GGA-PBEsol predicts that Cs4Au6S5 in P31m (uniaxially strained by -1% along [11-20]) has an energy relative to the unstrained cell of 0.107 meV/atom and a uniaxial stress, positive in tension of -0.098 GPa.
SevenNet-l3i5 (machine-learned potential) predicts that Ti2Ga2SnGe in P4mm (uniaxially strained by -0.5% along [110]) has an energy relative to the unstrained cell of 0.122 meV/atom and a uniaxial stress, positive in tension of -0.436 GPa.
WC predicts that marcasite-type FeSe2 in Pnnm (+2% biaxial strain in the (010) plane, other dimensions held) has an energy relative to the unstrained cell of 13.37 meV/atom and a mean in-plane stress, positive in tension of 6.250 GPa.
GFN1-xTB (tight binding) predicts that Ga3AlN4 in P3m1 (uniaxially strained by +0.8% along [0001]) has an energy relative to the unstrained cell of 0.451 meV/atom and a uniaxial stress, positive in tension of 1.388 GPa.
r2SCAN meta-GGA gives BaSnF6 in R-3 (biaxially strained by +0.75% in the (0001) plane) an energy relative to the unstrained cell of 0.047 meV/atom and a mean in-plane stress, positive in tension of 0.766 GPa.
PET-OMat-S (machine-learned potential) gives HfZrTiN3 in P3m1 (biaxially strained by -0.5% in the (0001) plane) an energy relative to the unstrained cell of 0.732 meV/atom and a mean in-plane stress, positive in tension of -2.105 GPa.
GFN1-xTB (tight binding) predicts that In2Ga3AsN4 in P1 (+0.8% uniaxial strain along [001]) has an energy relative to the unstrained cell of 0.324 meV/atom and a uniaxial stress, positive in tension of 0.829 GPa.
MS2 predicts that NaMnH3 in Pm-3m (biaxially strained by -0.75% in the (111) plane) (remark: not the ground state; doubtful: it includes the strain energy of another functional's geometry) has an energy relative to the unstrained cell of 1.459 meV/atom.
PET-OMat-S (machine-learned potential) gives Mn3Pt in P63/mmc (uniaxially strained by +3% along [1-100]) an energy relative to the unstrained cell of 6.296 meV/atom and a uniaxial stress, positive in tension of 6.110 GPa.
MACE-MPA-0+D3(BJ) (machine-learned potential) predicts that Ba2SeS in P4/mmm (+3.6% biaxial strain in the (001) plane) has an energy relative to the unstrained cell of 26.46 meV/atom and a mean in-plane stress, positive in tension of 3.130 GPa.
PET-OMat-S (machine-learned potential) predicts that In7Ga in Cmmm (+1.5% [100] uniaxial strain, lateral dimensions fixed) has an energy relative to the unstrained cell of 0.963 meV/atom and a uniaxial stress, positive in tension of 0.767 GPa.
MACE-MPA-0 (machine-learned potential) gives In3GaAl2N6 in Cm (under biaxial strain of +2% in the (100) plane, other dimensions fixed) an energy relative to the unstrained cell of 9.710 meV/atom and a mean in-plane stress, positive in tension of 5.615 GPa.
SevenNet-l3i5 (machine-learned potential) predicts that yellow-phase CsPbI3 (applied [001]–[010] shear of +1.2%) has an energy relative to the unstrained cell of 0.088 meV/atom and a shear stress of 0.048 GPa.
r2SCAN meta-GGA gives cubic diamond (C) (biaxially strained by +3% in the (110) plane) an energy relative to the unstrained cell of 37.37 meV/atom and a mean in-plane stress, positive in tension of 33.55 GPa.
EAM (force field) gives cubic Laves phase Au2Pb (biaxially strained by -0.8% in the (001) plane) an energy relative to the unstrained cell of 0.789 meV/atom and a mean in-plane stress, positive in tension of -0.755 GPa.
CHGNet 0.3.0 (machine-learned potential) predicts that InGaPSb in Pmm2 (under biaxial strain of +2% in the (001) plane, other dimensions fixed) (remark: doubtful: it relaxed to a cell whose proportions differ from the given one's by over 8%) has an energy relative to the unstrained cell of 5.020 meV/atom and a mean in-plane stress, positive in tension of 1.438 GPa.
PET-OMAD-S (machine-learned potential) predicts that Zr2NbO6 in P-3m1 (biaxially strained by +1% in the (0001) plane) has an energy relative to the unstrained cell of 1.752 meV/atom and a mean in-plane stress, positive in tension of 2.668 GPa.
GGA-PBE predicts that In3GaS6 in R3 (uniaxially strained by +0.75% along [11-20]) has an energy relative to the unstrained cell of 0.261 meV/atom and a uniaxial stress, positive in tension of 0.543 GPa.
GGA-PBE predicts that Na2HgO2 in I4/mmm (+2.4% biaxial strain in the (001) plane) has an energy relative to the unstrained cell of 3.642 meV/atom and a mean in-plane stress, positive in tension of 1.611 GPa.
PET-MAD-S 1.6 (machine-learned potential) gives Al5As4Sb in I-4m2 (-1% biaxial strain in the (001) plane) an energy relative to the unstrained cell of 1.487 meV/atom and a mean in-plane stress, positive in tension of -0.995 GPa.
SevenNet-0 (machine-learned potential) predicts that 4H-ZnSe (under biaxial strain of +3.6% in the (0001) plane, other dimensions fixed) has an energy relative to the unstrained cell of 23.73 meV/atom and a mean in-plane stress, positive in tension of 4.103 GPa.
GFN1-xTB (tight binding) predicts that a sheet of WMoSe4 (+2.4% uniaxial strain in its plane, at right angles to a shortest lattice vector) has an energy relative to the unstrained cell of 4.843 meV/atom and a uniaxial stress, positive in tension of 1.966 N/m.
PBE+D3(BJ) predicts that Sb2STe2 in R3m (biaxially strained by +1.5% in the (0001) plane) has an energy relative to the unstrained cell of 3.108 meV/atom and a mean in-plane stress, positive in tension of 1.150 GPa.
rigid-ion Morse (force field) predicts that ilmenite-type MnSnO3 (biaxially strained by -0.75% in the (0001) plane) has an energy relative to the unstrained cell of 1.326 meV/atom and a mean in-plane stress, positive in tension of -2.402 GPa.